Computed values

rocksalt CsH was studied in HSE06@PBE, where its calculated direct band gap equals 3.164 eV. Experimentally, it has a band gap of 4.4 eV (at zero pressure).